Calculated properties

C4H7InO5(110) surface (Cmcm), H-terminated, with 2 H, C, CH, HO2 and C beneath, from the bulk band edges
functional: r²SCAN+rVV10
ionization energy: 6.39 eV

V6O11 (P-1), neutral V vacancy, site 2i at 0.19 0.8 0.06, V-rich
functional: r²SCAN+U
change in total magnetization: -5 μ_B

BaTe3 (P-42_1m), tellurium vacancy, site 4e at 0.2 0.7 0.5, in the growth that favours it most
functional: r²SCAN+rVV10 with HSE06 band edges
remark: further charges may be stable
defect formation energy of the +2 charge state for E_F at the valence band edge: 0.26 eV
defect formation energy of the 0 charge state for E_F at the valence band edge: 0.94 eV
defect formation energy of the -1 charge state for E_F at the valence band edge: 2.33 eV
defect formation energy of the -2 charge state for E_F at the valence band edge: 3.48 eV

MnW2Se2S4(100) surface (Pc), Se-terminated, with Mn beneath, from the bulk band edges
functional: hybrid DFT (HSE06)
electron affinity (EA): 4.48 eV